DFT results

Crystal, Space group, Case, Theory, Remark, Result
Sc2NO, C2/c, "(001) surface, 6.7 Å film", WC, doubtful: it includes the strain energy of another functional's geometry, surface energy γ 1.5 J/m^2
SnAg2BaS3Se, "P1, no. 1", "chlorine at the selenium position (Cl_Se), 1 in every 4 substituted", SevenNet-0 (machine-learned potential), -, ΔE_sub -0.7 eV
Mo4Ta5, "P-3m1, no. 164", "hafnium at the tantalum position (Hf_Ta) (site 3 of 3), 1 in every 20 substituted", PET-OMat-S (machine-learned potential), -, ΔE_sub 0.5 eV
MoW4Nb, "C2/m, no. 12", "(100)-oriented surface, film thickness 7.8 Å", PBEsol+DMFT, -, max. long-lived d moment (PM state) 0.081 μ_B; largest instantaneous d-shell magnetic moment 1.736 μ_B; quasiparticle mass renormalization 1.034
BaRu2AsP, I4mm, -, HSE12s, -, DOS near EF (about ±0.4 eV) 0.277 states/eV per atom
GaZn2Ca3, "P-3m1, no. 164", "(10-10)-oriented surface, film thickness 13.3 Å", r²SCAN, doubtful: it includes the strain energy of another functional's geometry, surface energy γ 0.9 J/m^2
CuGd2O4, "Cmce, no. 64", -, PBEsol+DMFT, -, max. long-lived d moment (PM state) 0.274 μ_B; largest instantaneous d-shell magnetic moment 0.804 μ_B
USb2O6, "C2/m, no. 12", "2D sheet, 2-layer", PET-MAD-S 1.6+D3(BJ) (machine-learned potential), -, cleavage energy 0.5 J/m^2
MoTi2Ge6, "C222, no. 21", "(001)-oriented surface, film thickness 6.7 Å", GGA-PBEsol, -, electron work function 4.1 eV
ordered Hf4Al1.5Ga0.5S, "P1, no. 1", -, GGA-PBEsol, doubtful: it relaxed to a cell whose proportions differ from the given one's by over 8%, enthalpy of formation -0.7 eV per atom
Fe3Pt4Ni2, C2/m, "(001) surface, 7.6 Å film", r²SCAN+rVV10, -, electron work function 4.3 eV
ordered ReS1.5Te0.5, "P-1, no. 2", "iodine at the sulfur position (I_S) (site 2 of 3), 1 in every 18 substituted", r²SCAN+D3(BJ), -, net spin magnetic moment per cell 1 μ_B; largest local spin magnetic moment μ_spin 0.468 μ_B
Ti2PbO5, "Pmmn, no. 59", "neutral vacancy on the lead sublattice (V_Pb), 32 atoms per supercell, pure elements as reference", MACE-MPA-0 (machine-learned potential), -, defect formation energy 3.4 eV
Ni2SeTe2, P-1, "(001) surface, 9.9 Å film", r²SCAN+rVV10, doubtful: it includes the strain energy of another functional's geometry, surface energy γ 0.2 J/m^2
Ga6Pt4La, "P-6m2, no. 187", "copper at the platinum position (Cu_Pt) (8-fold site), 1 in every 12 substituted", r²SCAN, -, DOS near EF (about ±0.4 eV) 0.340 states/eV per atom
AlSnBa2, "Cm, no. 8", -, GGA-PBEsol, -, DOS near EF (about ±0.4 eV) 0.751 states/eV per atom